DFT results

Formula & Case & Functional & Remark & Reaction energy with each species adsorbed separately [eV] \\
\hline
the reaction AlH2(CH3O)* → AlH(CH3O)* + H* on Al-terminated Al3Ta(110) & - & r²SCAN+rVV10//rev-vdW-DF2 & this method puts whole depositions too far uphill & 0.72 \\
*SiClOCH(CH2N(CH3)2)(CH3) dissociation to *dmap + *SiCl on the Si termination of NiSi2(111) & dmap: 1-dimethylamino-2-propoxide & rev-vdW-DF2 & not checked against measurements & -0.21 \\